r2SCAN predicts that Lu5Pb3 [P6_3/mcm] has a mass per unit volume of 11.49 g/cm3, an energy above the convex hull of competing phases of -73 meV/atom, a cohesive energy of 4.35 eV atom⁻¹ and a D(E_F) of 0.49 per eV per atom.
HSE06 gives PbIn2S4 [Pnma] a calculated direct band gap of 2.46 eV.
HSE06 gives In3AsSe3 [Pmm2] a calculated direct band gap of 1.01 eV and a calculated energy gap including spin-orbit interaction of 0.99 eV.
r2SCAN gives Ta6Co16Ge7 [Fm-3m] a compression modulus of 221 GPa.
r2SCAN+rVV10 gives V3WSb4O20 [P2] a volume per atom of 12.3 Å^3/atom.
r2SCAN predicts that Ag8Hg4NiGe3O16 [P1] has a volume per atom of 14.4 Å^3/atom.
r2SCAN+rVV10 gives Ca3GeN3 [R-3] a magnetic moment of 0.00 Bohr magnetons per atom.
r2SCAN predicts that Ge5Te6 [C2] has a mass per unit volume of 5.44 g/cm3, an energy above the convex hull of competing phases of 58 meV/atom and a cohesive energy of 3.01 eV atom⁻¹.